Computed values

HfVN2 (space group P-6m2), (11-20) surface, 7.1 Å film / LDA (remark: doubtful: it includes the strain energy of another functional's geometry) / specific surface energy 1.98 J/m2
(010) orthorhombic Ti<sub>2</sub>HfCN<sub>2</sub> surface (space group Imm2, #44), 4.3 Å thick film / PET-OMat-S (machine-learned potential) / specific surface energy 1.41 J/m2
Hf2CN (space group P4/mmm), (110) surface, 4.5 Å film / GGA-PBEsol / specific surface energy 1.96 J/m2
(010) monoclinic ordered Mg<sub>0.75</sub>Zn<sub>0.25</sub>O surface (space group C2/m, #12), 6.0 Å thick film / GGA-PBE / specific surface energy 1.86 J/m2